DFT results

[PBE+D3(BJ)] MoSSe (space group P3m1): ΔHf = -0.84 eV/atom
[r2SCAN meta-GGA] RhCo (space group P3m1) (remark: not the ground state; doubtful: it includes the strain energy of another functional's geometry): ΔHf = 0.05 eV/atom
[DFT (PBE)] WAs (space group P63mc): ΔHf = 0.46 eV/atom
[PET-OMat-S+D3(BJ) (machine-learned potential)] B2AlN3 (space group R3): ΔHf = -1.12 eV/atom